{"formula": "H₄NI", "sg": "#129", "xc": "r2SCAN+D3(BJ)", "remark": "doubtful", "hole mass (harmonic mean over directions) [m_e]": 1.163}
{"formula": "MoNi₂Si₃", "sg": "#26", "xc": "HSE06 hybrid DFT", "density of states within about 0.4 eV of the Fermi level [states/eV per atom]": 0.170}
{"formula": "K₂MgC₂O₆", "sg": "#166", "case": "silver incorporated on the magnesium sublattice, 1 in 4", "xc": "PBEsol+SOC", "remark": "doubtful: the moment doesn't fit the electron count, so bands are partly filled on this k-mesh", "net spin moment of the cell [μB]": 0.724, "largest spin moment on one atom [μB]": 0.276, "largest orbital moment on one atom, in size [μB]": 0.150}
{"formula": "CoAgCu", "sg": "#12", "case": "(100) surface, 11.9 Å film", "xc": "MACE-MPA-0 (machine-learned potential)", "surface energy [J/m2]": 1.36}
{"formula": "AcZnAsO", "sg": "#129", "case": "(101) surface, 7.6 Å film", "xc": "HSE06 hybrid DFT", "calculated band gap [eV]": 1.46}
{"formula": "Sc₂FeAl₄Ge₂", "sg": "#139", "xc": "DFT (PBEsol)", "volume [Å³/atom]": 16.7}
{"formula": "CrMnIrSi", "sg": "#216", "xc": "DFT (PBEsol)", "remark": "doubtful", "elastic constant C12 [GPa]": 189.4, "elastic constant C44 [GPa]": 133.2, "largest spin moment on one atom [μB]": 2.811, "Poisson's ratio (Hill average)": 0.307, "longitudinal speed of sound in a polycrystal [km/s]": 5.867, "transverse speed of sound in a polycrystal [km/s]": 3.098}
{"formula": "CaPb₄Te₂Se₃", "sg": "#8", "xc": "GFN1-xTB (tight binding)", "volume [Å³/atom]": 26.7}
{"formula": "CaTl₂I₄", "sg": "#12", "case": "(100) surface, 13.0 Å film", "xc": "TM", "remark": "doubtful: the cells may differ in a second way, such as a distortion that only some of them made, so their differences needn't come from the stated change", "electron affinity [eV]": 2.99}
{"formula": "GeSbTe3", "case": "S substituting for Te (next to 1 Ge and 2 Sb) in a sheet, 8.33% S", "xc": "MS0", "remark": "doubtful", "work function [eV]": 5.12}
{"formula": "Ge₆AsNO₈F₆", "sg": "#146", "xc": "HSE06 hybrid DFT", "median energy of the optical transitions [eV]": 8.312}
{"formula": "NbV₂C₂", "sg": "#166", "xc": "SevenNet-0 (machine-learned potential)", "shear modulus (Hill average) [GPa]": 78.40, "Young's modulus (Hill average) [GPa]": 211.2, "elastic constant C11 [GPa]": 336.7, "elastic constant C12 [GPa]": 156.4, "elastic constant C13 [GPa]": 185.2, "elastic constant C33 [GPa]": 344.4}
{"formula": "Sr₂SbSnP", "sg": "#11", "case": "(010) surface, 4.4 Å film", "xc": "r2SCAN meta-GGA", "calculated smallest direct gap [eV]": 0.769}
{"formula": "SrMnPdAs₂", "sg": "#119", "xc": "HSE06 hybrid DFT", "density of states within about 0.2 eV of the Fermi level [states/eV per atom]": 0.319, "spin polarisation near the Fermi level [%]": -10.77, "largest spin moment on one atom [μB]": 4.135}
{"formula": "Sc₂Co₂Si", "sg": "#15", "xc": "r2SCAN meta-GGA", "calculated band gap [eV]": 0.00}
{"formula": "LTO La₂NiO₄", "case": "barium incorporated on the lanthanum sublattice, 25% Ba", "xc": "r2SCAN+rVV10", "net spin moment of the cell [μB]": 3, "largest spin moment on one atom [μB]": 1.476}
{"formula": "SrCu₂O₃", "sg": "#65", "case": "zinc incorporated on the copper sublattice, 1 in 12", "xc": "r2SCAN meta-GGA", "density of states within about 0.4 eV of the Fermi level [states/eV per atom]": 0.287}
{"formula": "FePt4Ni3", "sg": "I4/mmm", "case": "(100) surface, 5.7 Å film", "xc": "DFT (PBEsol)", "density of states within about 0.2 eV of the Fermi level [states/eV per atom]": 1.471, "spin polarisation near the Fermi level [%]": -27.88, "largest spin moment on one atom [μB]": 3.237}
{"formula": "Sc3As2S", "sg": "P-3m1", "case": "(10-10) surface, 16.3 Å film", "xc": "WC", "density of states within about 0.2 eV of the Fermi level [states/eV per atom]": 0.572}
{"formula": "CuGeO3", "case": "neutral Cu vacancy in a sheet, 30-atom cell", "xc": "r2SCAN meta-GGA", "remark": "not the ground state", "net spin moment of the cell [μB]": 3, "largest spin moment on one atom [μB]": 0.655}
{"formula": "CaBSi", "sg": "#187", "case": "(11-20) surface, 10.6 Å film", "xc": "r2SCAN meta-GGA", "calculated band gap [eV]": 0.00}
{"formula": "NbRhPtPd", "sg": "I-4m2", "xc": "r2SCAN+SOC", "energy of formation [eV/atom]": -0.57}
{"formula": "Fe₂PtCo₅Ni", "sg": "#8", "xc": "MACE-MPA-0 (machine-learned potential)", "transverse speed of sound in a polycrystal [km/s]": 2.893, "elastic Debye temperature [K]": 422.5}
{"formula": "Cs₂WO₂F₄", "sg": "#12", "case": "(010) surface, 12.3 Å film", "xc": "DFT (PBEsol)", "ionization energy [eV]": 5.69}